rev-vdW-DF2 predicts that YSBr [Pmmn] has a formation energy from the elements of -2.1 eV per atom. DFT (r2SCAN) predicts that K2TaSbO6 [R-3m] has a formation energy from the elements of -2.3 eV per atom. DFT (r2SCAN) gives orthorhombic BaY2MgO5 [Immm, no. 71] a formation energy from the elements of -3.4 eV per atom. DFT (r2SCAN) predicts that tetragonal LiTi2NbIn2 [P4/mmm, no. 123] has a formation energy from the elements of -0.2 eV per atom.